Calculated properties

Ba2ScNbS6 [No. 166] by r2SCAN shifted to the HSE06 gap → n⊥c (λ = 589 nm) 3.01, refractive index nc at 589 nm 3.56
MnGeF6 [R-3] by r2SCAN+U shifted to the HSE06 gap → n⊥c (λ = 589 nm) 1.46, refractive index nc at 589 nm 1.47
K3Bi2InS6 [C2/m] by r2SCAN+rVV10 shifted to the HSE06 gap → refractive index at 589 nm normal to the ab plane 2.62, na(589 nm) 2.94, nb(589 nm) 2.94
Rb2NaMg2H7 [No. 139] by r2SCAN shifted to the HSE06 gap → n⊥c (λ = 589 nm) 1.80, refractive index nc at 589 nm 1.79